ScInAl2N4 (space group P-4m2) was studied in r2SCAN, where its mean electron mass equals 0.29 electron masses.
Within PET-MAD-S 1.6 (machine-learned potential), In3Al2P3As2 (space group R3m) (at 3 GPa) is found to have a lowest optical phonon at the zone centre (negative if imaginary) of 36.06 cm⁻¹.
GaAlN2 (space group R-3m) (+3% shear strain between [0001] and [1-100]) was studied in PBEsol, where its calculated smallest direct gap equals 2.558 eV.
Within HSE06+D3(BJ), Rh3P3I5Cl (space group P31m) is found to have a volume of 23.5 Å³ per atom.
Within PBEsol, AsGa$_{2}$In$_{2}$P$_{3}$ (space group #35) is found to have a calculated band gap of 0.58 eV.
PdSb$_{2}$ (space group #225) was studied in WC, where its density of states within about 0.2 eV of the Fermi level equals 0.323 states/eV per atom and its mean Fermi velocity equals 7.003 10⁵ m/s.
Ga$_{2}$Ge$_{3}$La$_{4}$Pb$_{3}$ (space group #5) was studied in WC (remark: doubtful: it includes the strain energy of another functional's geometry), where its energy of formation equals -0.52 eV per atom.
Sn3Ge3S2Te4 (space group Cm) was studied in HSE06, where its calculated band gap equals 0.47 eV.